Formula, Symmetry, Theory, Result, measured
ilmenite-type LiAsO3, -, r2SCAN, ρ_calc 4.54 g/cm3; energy relative to competing phases -39 meV per atom; E_coh per atom 4.31 eV per atom, "LiAsO3 (C2/c): density = 3.66 g/cm³ (single crystal, pycnometry)"
LaZn11, I41/amd, r2SCAN, ρ_calc 7.53 g/cm3; energy relative to competing phases -2 meV per atom; E_coh per atom 1.94 eV per atom; density of states at the Fermi level 0.25 per eV per atom, "density = 7.27 g/cm³ (BaCd11 type, X-ray density, X-ray powder diffraction)"